First-principles data

crystal, symmetry, system, expt., theory, remark, γ_surf [J/m^2]
PdPtF₈(021), C2, -, -, r2SCAN+rVV10, may be polar, 0.51
Ca3NTe, Pm-3m, (110) surface, -, r2SCAN, -, 0.38
rhombohedral LaCuO₃(123̄2), -, -, -, r2SCAN, -, 1.39
TaMnCu₆(311), Fm3̄m, -, -, r2SCAN, -, 1.71
Zr₂₃O₄N₂₈(111̄), C2/m, -, -, r2SCAN, -, 1.72
MnFeRh₂(331), Fm3̄m, -, -, r2SCAN, -, 2.39
TiO2, P21/m, (100) surface, "TiO2 (rutile, P42/mnm): mean surface energy 2.2 J/m² (surface enthalpy)", r2SCAN, -, 0.43
Ca₁₂IrPb₄(110), Im3̄m, -, -, r2SCAN, perhaps lowered by a distortion, 0.59
Ti₈Ge₁₅RuO₄₈(100), P1, -, -, r2SCAN, -, 0.68
LaInN₂(111), Pnma, -, -, r2SCAN, -, 1.32
alpha-AgSbS₂(101), C2/c, -, -, r2SCAN+rVV10, -, 0.40
Cs₂GaAlSe₃S(101̄), C2/c, -, -, r2SCAN, -, 0.31